SiO2 [I4_1/amd], P = 8 GPa | non-SCC DFTB (tight binding) (remark: doubtful: it includes the strain energy of another functional's geometry) | H − H(Ibam): -475.7 meV/atom